DFT results

We ran LAK on r2SCAN geometries on an O atom (bonded to 1 In, 1 Ga and 1 Zn; 3.74 Å from the defect) at interstitial H (charge +1; as a hydroxyl; nearest metals Ga at 2.4 Å, Ga at 2.6 Å, In at 2.7 Å, In at 2.8 Å and Ga at 2.9 Å) in InGaZnO4 quenched into the amorphous state at 270 K ps⁻¹ (remark: such values missed their lab check; a learned potential made the glass) and found that its NQCC C_Q for ¹⁷O is 5.09 MHz. When an O atom (bonded to 2 In and 1 Ga; 2.90 Å from the defect) at an O vacancy holding one H (charge +1; as H on metal; the missing O was bonded to 1 In, 1 Ga and 2 Zn; nearest metals Ga at 1.7 Å, In at 2.2 Å, Zn at 2.9 Å, Zn at 3.0 Å and Zn at 3.0 Å) in In-Ga-Zn oxide (amorphous, 3:1:2 metal atomic ratio) is calculated with DFT-r2SCAN (remark: such values missed their lab check; a learned potential made the glass; includes a lasting rearrangement of the glass), the NQCC C_Q for ¹⁷O is 5.65 MHz and the asymmetry ηQ of the quadrupole coupling tensor is 0.42. We ran LAK on r2SCAN geometries on an O atom (bonded to 1 In, 1 Ga and 1 Zn at 1.80 to 2.07 Å) in amorphous In-Ga-Zn oxide (In:Ga:Zn = 1:3:2) (defect-free, quenched sample 1) (remark: such values missed their lab check; a learned potential made the glass) and found that its NQCC C_Q for ¹⁷O is 3.21 MHz. When an O atom (bonded to 1 In, 1 Ga and 2 Zn; 3.26 Å from the defect) at an O vacancy (charge 0; the missing O was bonded to 2 In and 2 Zn; nearest metals Zn at 1.6 Å, In at 1.9 Å, In at 2.2 Å, Zn at 2.4 Å and In at 3.5 Å) in In-Ga-Zn oxide (amorphous, 2:1:1 metal atomic ratio) is calculated with DFT-r2SCAN (remark: such values missed their lab check; a learned potential made the glass), the NQCC C_Q for ¹⁷O is -1.42 MHz and the asymmetry ηQ of the quadrupole coupling tensor is 0.36. When an O atom (bonded to 1 In, 1 Ga and 2 Zn; to 1 In and 3 Zn without the defect; 2.66 Å from the defect) at interstitial H (charge -1; as H on metal; nearest metals Zn at 1.7 Å, Zn at 1.7 Å, Ga at 2.5 Å, Zn at 3.0 Å and Ga at 3.2 Å) in In-Ga-Zn oxide (amorphous, 1:1:2 metal atomic ratio) is calculated with HSE06 on r2SCAN geometries (remark: such values missed their lab check; a learned potential made the glass; usually not the lowest form at this charge), the NQCC C_Q for ¹⁷O is -3.11 MHz. We ran HSE06 on r2SCAN geometries on an O atom (bonded to 2 In and 2 Zn; 3.31 Å from the defect) at interstitial H (charge -1; as a hydroxyl; nearest metals In at 2.6 Å, Zn at 2.7 Å, In at 2.8 Å, Zn at 2.8 Å and Zn at 2.9 Å) in amorphous ternary oxide containing indium and zinc in a mole ratio of 1 to 2 (remark: such values missed their lab check; a learned potential made the glass; metals trap two of the electrons, and in HSE06 such forms are almost never as stable as charge +1; includes a lasting rearrangement of the glass) and found that its NQCC C_Q for ¹⁷O is -1.98 MHz.